According to PET-OMat-S (machine-learned potential), a substitutional aluminum impurity at the silicon site (AlSi) (site 2 of 2) in alpha-Si3N4 (1/12 substitution) has a ΔE_sub of 0.78 eV.

According to PBE, a substitutional sulfur impurity at the nitrogen site (SN) (next to 2 In and 4 Sc) in InScN2 (P4/mmm) (1/16 substitution) has a ΔE_sub of 0.70 eV.

According to MACE-MPA-0 (machine-learned potential), a substitutional lead impurity at the yttrium site (PbY) in AlYIn2N4 (Pm) (1/4 substitution) has a ΔE_sub of 4.43 eV.

At the PET-MAD-S 1.6 (machine-learned potential) level, a substitutional phosphorus impurity at the tellurium site (PTe) in CdI2-type RhTe2 (1/18 substitution) (remark: doubtful: it includes the strain energy of another functional's geometry) shows a ΔE_sub of 0.60 eV.

According to r2SCAN, a substitutional oxygen impurity at the nitrogen site (ON) in Ge3N4 (I-43d) (1/16 substitution) has a ΔE_sub of -0.24 eV.

At the PBE level, Al substituting for Zn in Y2PtZn (P4/mmm) (1 in 8) shows a ΔE_sub of -0.09 eV.

At the LDA level, a substitutional iodine impurity at the tellurium site (ITe) (next to 3 Mo) in MoTiTe4 (P-6m2) (1/16 substitution) (remark: doubtful: it includes the strain energy of another functional's geometry) shows a ΔE_sub of 0.06 eV.

At the AM05 level, a substitutional selenium impurity at the iodine site (SeI) in KIF4 (Fmmm) (1/4 substitution) (remark: doubtful: it includes the strain energy of another functional's geometry) shows a ΔE_sub of 0.20 eV.

At the PBE+D3(BJ) level, a substitutional manganese impurity at the indium site (MnIn) (site 1 of 2) in Ga2In2Se3Te (P3m1) (1/8 substitution) shows a ΔE_sub of 0.93 eV.

At the AM05 level, a substitutional zinc impurity at the silver site (ZnAg) (next to 4 Br and 2 Cl) in Ag4Br3Cl (Pm-3m) (1/16 substitution) (remark: doubtful: it includes the strain energy of another functional's geometry) shows a ΔE_sub of 0.40 eV.

According to PBE, a substitutional phosphorus impurity at the carbon site (PC) (site 5 of 5) in SnSi4C5 (R3m) (1/15 substitution) has a ΔE_sub of 1.68 eV.

At the PET-OMat-S (machine-learned potential) level, As substituting for P (next to 4 Ga) in Ga3AlP4 (P-4m2) (1 in 16) shows a ΔE_sub of 0.23 eV.

At the MACE-MPA-0 (machine-learned potential) level, a substitutional potassium impurity at the lanthanum site (KLa) (8-fold site) in Pb3La5 (P63/mcm) (1/20 substitution) shows a ΔE_sub of 1.18 eV.

According to PBE, Pt substituting for Rh in CaRh2 (Fd-3m) (1 in 16) has a ΔE_sub of -0.99 eV.

According to r2SCAN+D3(BJ), a substitutional antimony impurity at the selenium site (SbSe) in Mo2S2SeTe (P3m1) (1/4 substitution) has a ΔE_sub of 1.80 eV.

According to PBE+D3(BJ), a substitutional sulfur impurity at the arsenic site (SAs) (site 2 of 4) in Al5GaAs6 (Pmm2) (1/12 substitution) (remark: doubtful: it includes the strain energy of another functional's geometry) has a ΔE_sub of 0.08 eV.

According to rVV10, a substitutional sulfur impurity at the chlorine site (SCl) in CdI2-type MgCl2 (+1% biaxial strain in the (0001) plane, 1/36 doping) has a ΔE_sub of 2.96 eV.

According to r2SCAN, B substituting for N in WN (P63mc) (1 in 18) (remark: doubtful: it includes the strain energy of another functional's geometry) has a ΔE_sub of 1.25 eV.

At the MACE-MPA-0 (machine-learned potential) level, a substitutional nickel impurity at the copper site (NiCu) in Al4Cu (I4/mmm) (1/5 substitution) shows a ΔE_sub of -0.88 eV.

According to optB86b-vdW, a substitutional antimony impurity at the selenium site (SbSe) in a sheet of In2SeS (1/8 substitution) (remark: doubtful: it includes the strain energy of another functional's geometry) has a ΔE_sub of 2.16 eV.

At the PET-OMat-S (machine-learned potential) level, C substituting for B in LaB6 (Pm-3m) (1 in 24) shows a ΔE_sub of 1.34 eV.

According to r2SCAN, a substitutional iron impurity at the platinum site (FePt) (next to 4 Ge, 4 Pt and 2 Si) in Pt2GeSi (Pmc21) (1/16 substitution) (remark: doubtful: it includes the strain energy of another functional's geometry) has a ΔE_sub of 0.97 eV.

At the r2SCAN+rVV10 level, Se substituting for Te (next to 3 W) in WMoTe4 (P-6m2) (1 in 16) shows a ΔE_sub of -0.68 eV.

At the MACE-MPA-0+D3(BJ) (machine-learned potential) level, a substitutional manganese impurity at the cadmium site (MnCd) (site 3 of 5) in Cd5S4Se (Cm) (1/15 substitution) shows a ΔE_sub of 0.06 eV.